{"formula": "monoclinic Si2GeO6", "sg": "C2", "case": "biaxially strained by +2.25% in the (001) plane", "xc": "PBEsol", "remark": "doubtful", "shortest distance from Ge to its first shell of neighbours [Å]": 1.759, "longest distance from Ge to its first shell of neighbours [Å]": 1.760}